Computed values

* BiScO3/Ba0.5Sr0.5HfO3 on Ba0.5Sr0.5HfO3(001): a dielectric-dependent hybrid + spin-orbit coupling valence band step from Ba$_{0.5}$Sr$_{0.5}$HfO$_{3}$ to BiScO$_{3}$ 0.989 eV, computed energy gap of BiScO$_{3}$ 3.422 eV, computed energy gap of Ba$_{0.5}$Sr$_{0.5}$HfO$_{3}$ 6.000 eV
* KTaO$_{3}$/Ba$_{0.5}$Pb$_{0.5}$Zr$_{0.5}$Ge$_{0.5}$O$_{3}$ heterojunction grown on Ba$_{0.5}$Pb$_{0.5}$Zr$_{0.5}$Ge$_{0.5}$O$_{3}$(001): a dielectric-dependent hybrid + spin-orbit coupling valence band step from Ba$_{0.5}$Pb$_{0.5}$Zr$_{0.5}$Ge$_{0.5}$O$_{3}$ to KTaO$_{3}$ -0.456 eV, computed energy gap of KTaO$_{3}$ 3.707 eV, computed energy gap of Ba$_{0.5}$Pb$_{0.5}$Zr$_{0.5}$Ge$_{0.5}$O$_{3}$ 4.435 eV